Calculated properties

With r²SCAN+rVV10, we obtain for the (331) luzonite-type As4GaIn3 surface (#215) (remark: may be polar) a surface formation energy of 0.87 J m-2.
With r²SCAN+rVV10, we obtain for the (10-1) surface of Sr8Zn4Ta3SbO20F4 (P1) a surface formation energy of 1.21 J m-2.
Calculations on the (106) surface of LaTi3NbN5 (Pmmn) with r²SCAN yield a surface formation energy of 1.20 J m-2.
Calculations on the (010) surface of barium indium oxide BaIn2O4 (#14) with r²SCAN yield a surface formation energy of 1.09 J m-2.
Calculations on the (0001) AsS2Ta surface (#164) with r²SCAN yield a surface formation energy of 0.04 J m-2.
Calculations on the (2-1-12) surface of Pt-Sn compound Pt8Sn (#162) with r²SCAN yield a surface formation energy of 1.59 J m-2.
With r²SCAN+rVV10, we obtain for the (001) surface of TaNi5Te2 (I4/mmm) (no spin) a surface formation energy of 0.28 J m-2.
Calculations on the (211) surface of Th-Al compound ThAl3 (#221) with r²SCAN yield a surface formation energy of 0.81 J m-2.
With r²SCAN, we obtain for the (111) surface of rhodium vanadium oxide RhVO4 (#63) a surface formation energy of 1.34 J m-2.
With r²SCAN, we obtain for the (10-10) surface of In6Al29P36H3 (P3m1) a surface formation energy of 0.77 J m-2.
Calculations on the (211) surface of Hf-Fe-Co compound HfFeCo (#74) with r²SCAN yield a surface formation energy of 2.55 J m-2.
Calculations on the (10-1) Al4CaN6Si surface (#4) with r²SCAN yield a surface formation energy of 1.81 J m-2.
Calculations on the (01-12) surface of strontium tin selenide Sr2SnSe3 (#164) with r²SCAN yield a surface formation energy of 0.31 J m-2.
Calculations on the (001) surface of manganese cobalt silicide Mn5Co6Si (#71) with r²SCAN yield a surface formation energy of 2.33 J m-2.
Calculations on the (321) surface of cadmium palladium telluride Cd16PdTe16 (#217) with r²SCAN yield a surface formation energy of 0.37 J m-2.
With r²SCAN+rVV10, we obtain for the (110) surface of MgRh3B (Pm-3m) a surface formation energy of 2.33 J m-2.